Calculated properties

With r²SCAN, we obtain for hexagonal Eu$_2$Ni$_{12}$P$_7$ (europium nickel phosphide) (No. 174) an E$_{form}$ of -0.73 eV per atom.